Compound & Case & Theory & Remark & Result \\
\hline
H-covered Si(110) & neutral P atom on Si's site, 1.25 nm² cell & HSE06-D3(BJ)//r2SCAN+rVV10 & r2SCAN+rVV10 missed its lab check; its electronic state is in doubt & segregation energy from the sixth atomic layer to the top atomic layer, negative if favourable 0.15 eV; segregation energy, 6th atomic layer → 2nd atomic layer (negative = favourable) 0.05 eV; 6th-to-3rd-layer segregation energy, negative when segregation is favoured 0.02 eV; segregation energy from the sixth to the fourth atomic layer, negative if favourable -0.01 eV; segregation energy from the sixth atomic layer to the top atomic layer, with that site's H gone to the gas as ½ H2 (negative if favourable) -0.91 eV \\
the gas-phase dissociation GaMe3(NCMe)⁺ → GaMe2(NCMe) + CH3⁺ & NCMe: acetonitrile & ωB97M-V//ωB97X-D3(BJ) & not checked against measurements & ΔE_diss(0 K) 5.52 eV \\